{"formula": "ZB gallium monoarsenide", "case": "[110], [001] shear strain component = +2.25%", "xc": "PBE", "E(ε) − E(0) [meV atom⁻¹]": 1.945, "shear stress τ [GPa]": 1.167}
{"formula": "Ge₃Si", "sg": "P4̄m2", "case": "(001) plane strained biaxially by +1.5%", "xc": "r2SCAN", "E(ε) − E(0) [meV atom⁻¹]": 4.565, "average in-plane normal stress (+ tensile, − compressive) [GPa]": 2.259}
{"formula": "MgZnO₂", "sg": "P4/mmm", "case": "(001) plane strained biaxially by -1.2%", "xc": "MS2", "E(ε) − E(0) [meV atom⁻¹]": 2.592, "average in-plane normal stress (+ tensile, − compressive) [GPa]": -4.000}
{"formula": "hexagonal Li3P", "sg": "P63/mmc", "case": "+2% biaxial strain in the (0001) plane, other dimensions held", "xc": "PET-OMat-S (machine-learned potential)", "E(ε) − E(0) [meV atom⁻¹]": 4.142, "average in-plane normal stress (+ tensile, − compressive) [GPa]": 2.164}
{"formula": "zincblende beryllium telluride", "case": "(001)-plane biaxial strain: +1.6%, cell clamped out of plane", "xc": "PBEsol+D3", "E(ε) − E(0) [meV atom⁻¹]": 4.545, "average in-plane normal stress (+ tensile, − compressive) [GPa]": 2.102}
{"formula": "Li2O", "sg": "Fm-3m", "case": "+2.25% shear strain between [001] and [110]", "xc": "rigid-ion Morse (force field)", "E(ε) − E(0) [meV atom⁻¹]": 0.876, "shear stress τ [GPa]": 1.515}
{"formula": "Cs2AgSbCl6 double perovskite", "sg": "Fm-3m", "case": "+1.2% biaxial strain in the (111) plane", "xc": "CHGNet 0.3.0 (machine-learned potential)", "E(ε) − E(0) [meV atom⁻¹]": 0.555, "average in-plane normal stress (+ tensile, − compressive) [GPa]": 0.229}
{"formula": "Mg2ZnO3", "sg": "I4/mmm", "case": "+1.5% biaxial strain in the (001) plane", "xc": "PET-OMat-S (machine-learned potential)", "E(ε) − E(0) [meV atom⁻¹]": 3.322, "average in-plane normal stress (+ tensile, − compressive) [GPa]": 3.470}
{"formula": "galena (lead sulphide)", "sg": "Fm3̄m", "case": "(111) plane strained biaxially by +3%", "xc": "PW91", "E(ε) − E(0) [meV atom⁻¹]": 11.44, "average in-plane normal stress (+ tensile, − compressive) [GPa]": 2.249}
{"formula": "tetragonal yttrium dicarbide", "case": "under uniaxial strain of -1% in the [001] direction", "xc": "PET-OMat-S (machine-learned potential)", "E(ε) − E(0) [meV atom⁻¹]": 1.826, "uniaxial normal stress (compression negative) [GPa]": -4.479}
{"formula": "B2 rhodium aluminide", "case": "under uniaxial strain of -0.5% in the [111] direction", "xc": "PET-OMAD-S (machine-learned potential)", "E(ε) − E(0) [meV atom⁻¹]": 0.297, "uniaxial normal stress (compression negative) [GPa]": -1.455}
{"formula": "wurtzite indium mononitride", "sg": "P6₃mc", "case": "(0001)-plane biaxial strain: +3%, cell clamped out of plane", "xc": "PET-MAD-S 1.6 (machine-learned potential)", "E(ε) − E(0) [meV atom⁻¹]": 26.86, "average in-plane normal stress (+ tensile, − compressive) [GPa]": 8.607}
{"formula": "AlBN2", "sg": "P-4m2", "case": "+2% biaxial strain in the (110) plane, other dimensions held", "xc": "PET-OMAD-S (machine-learned potential)", "E(ε) − E(0) [meV atom⁻¹]": 11.92, "average in-plane normal stress (+ tensile, − compressive) [GPa]": 11.39}
{"formula": "HfSiC2", "sg": "P3m1", "case": "-2.4% uniaxial strain along [1-100]", "xc": "SevenNet-0 (machine-learned potential)", "E(ε) − E(0) [meV atom⁻¹]": 5.198, "uniaxial normal stress (compression negative) [GPa]": -5.320}
{"formula": "α-Zr₂N₂S", "case": "(0001) plane strained biaxially by -1.5%", "xc": "r2SCAN", "E(ε) − E(0) [meV atom⁻¹]": 7.778, "average in-plane normal stress (+ tensile, − compressive) [GPa]": -5.665}
{"formula": "perovskite caesium cadmium fluoride", "case": "(001) plane strained biaxially by +2%", "xc": "LDA", "E(ε) − E(0) [meV atom⁻¹]": 6.462, "average in-plane normal stress (+ tensile, − compressive) [GPa]": 2.922}
{"formula": "2H graphite (carbon)", "case": "under uniaxial strain of -3% in the [112̄0] direction", "xc": "GFN1-xTB (tight binding)", "E(ε) − E(0) [meV atom⁻¹]": 26.68, "uniaxial normal stress (compression negative) [GPa]": -34.11}
{"formula": "BeZnS₂", "sg": "P3m1", "case": "under uniaxial strain of +1% in the [0001] direction", "xc": "SevenNet-0 (machine-learned potential)", "E(ε) − E(0) [meV atom⁻¹]": 0.721, "uniaxial normal stress (compression negative) [GPa]": 1.326}
{"formula": "rutile germanium oxide", "case": "(001) plane strained biaxially by +1.5%", "xc": "MACE-MPA-0 (machine-learned potential)", "E(ε) − E(0) [meV atom⁻¹]": 4.096, "average in-plane normal stress (+ tensile, − compressive) [GPa]": 4.297}
{"formula": "GaBAs₂", "sg": "P4̄m2", "case": "(001) plane strained biaxially by -2.4%", "xc": "r2SCAN", "E(ε) − E(0) [meV atom⁻¹]": 13.19, "average in-plane normal stress (+ tensile, − compressive) [GPa]": -5.060}
{"formula": "AlB2-type MgB2", "sg": "P6/mmm", "case": "+1.6% uniaxial strain along [0001], other dimensions held", "xc": "CHGNet 0.3.0 (machine-learned potential)", "E(ε) − E(0) [meV atom⁻¹]": 2.286, "uniaxial normal stress (compression negative) [GPa]": 4.403}
{"formula": "fcc gold", "case": "(110) plane strained biaxially by +3%", "xc": "PBEsol", "remark": "doubtful", "E(ε) − E(0) [meV atom⁻¹]": 17.43}
{"formula": "Ni2Ga3", "sg": "P-3m1", "case": "-1% biaxial strain in the (0001) plane", "xc": "PBEsol", "remark": "doubtful", "E(ε) − E(0) [meV atom⁻¹]": 2.471}
{"formula": "face-centered cubic platinum", "case": "under uniaxial strain of -2.4% in the [110] direction", "xc": "PET-OMat-S (machine-learned potential)", "E(ε) − E(0) [meV atom⁻¹]": 5.070, "uniaxial normal stress (compression negative) [GPa]": -4.566}